{"formula": "InScZr", "sg": "P6_3/mmc", "case": "(10-10) slab, film thickness 17.3 Å", "xc": "DFT-r2SCAN", "work function [eV]": 3.6}
{"formula": "alpha-FHoS", "case": "(100) slab, film thickness 5.6 Å", "xc": "DFT-PBEsol", "work function [eV]": 5.4}
{"formula": "Cd2Zn2S3Se", "sg": "R3m", "xc": "DFT-HSE06", "computed direct band gap [eV]": 2.175}
{"formula": "C2GaNb4P", "sg": "P-6m2", "xc": "DFT-PBEsol", "density of states within about 0.2 eV of the Fermi energy [states/eV per atom]": 0.373, "arithmetic mean of the Voigt and Reuss shear moduli [GPa]": 123.7, "Hill-averaged Young's modulus [GPa]": 309.7, "elastic tensor component C11 [GPa]": 348.9, "elastic tensor component C12 [GPa]": 100.2, "elastic tensor component C13 [GPa]": 167.5}
{"formula": "O12VY6", "sg": "R-3", "case": "neutral Va_O (next to 4 Y), periodic cell with 38 atoms", "xc": "DFT-HSE06", "net spin magnetization integrated over the cell [Bohr magnetons]": 0.000, "largest local magnetic moment (spin contribution) [Bohr magnetons]": 0.000}
{"formula": "In2Mg", "sg": "I4/mmm", "case": "neutral Vac_Mg, periodic cell with 27 atoms", "xc": "DFT (LDA)", "density of states within about 0.4 eV of the Fermi energy [states/eV per atom]": 0.432}
{"formula": "In7P6Sb", "sg": "R3m", "case": "neutral Vac_P (site 2 of 6), periodic cell with 42 atoms", "xc": "DFT-r2SCAN", "mean outward NN displacement Δr around the defect [Å]": -0.275, "maximum host-atom displacement [Å]": 0.452}
{"formula": "B8Co7Ni", "sg": "Pm", "case": "neutral Vac_B (site 3 of 8), periodic cell with 32 atoms", "xc": "DFT-r2SCAN", "mean outward NN displacement Δr around the defect [Å]": -0.007, "maximum host-atom displacement [Å]": 0.099}
{"formula": "Ag4Zn", "sg": "C2/m", "case": "In_Zn, 1 in every 7 substituted", "xc": "vdW-DF", "density of states within about 0.4 eV of the Fermi energy [states/eV per atom]": 0.256}
{"formula": "Sc3Rh4Ga", "sg": "R-3m", "case": "neutral Ga vacancy, 32-atom cell, from the pure elements", "xc": "r²SCAN+SOC", "defect formation enthalpy ΔH_f [eV]": 3.1}
{"formula": "r-Al2Ti", "case": "Mn_Al (next to 6 Al and 6 Ti), 6.25% Mn substitution", "xc": "DFT-PBEsol", "a [Å]": 3.914, "unit cell dimension c [Å]": 24.09, "mean dopant–neighbour distance over the 12 closest atoms [Å]": 2.759, "relative change in volume per atom [%]": -1.105}
{"formula": "CsKO8BrCl", "sg": "R3m", "xc": "WC", "remark": "doubtful: it includes the strain energy of another functional's geometry", "formation energy per atom [eV/atom]": -0.5}